DFT results

Calculations on tetragonal Mg2ZnO3 (I4/mmm) (+1.5% biaxial strain in the (001) plane) with PBE yield an orientationally averaged effective hole mass (harmonic average) of 0.872 mₑ. With PBE, we obtain for zinc blende magnesium telluride an orientationally averaged effective hole mass (harmonic average) of 0.417 mₑ. Calculations on rutile hafnium(IV) oxide with PBE yield an orientationally averaged effective hole mass (harmonic average) of 2.063 mₑ. With LDA, we obtain for tetragonal Sc2InN3 (I4/mmm) (+0.75% biaxial strain in the (001) plane) (remark: doubtful) an orientationally averaged effective hole mass (harmonic average) of 0.383 mₑ.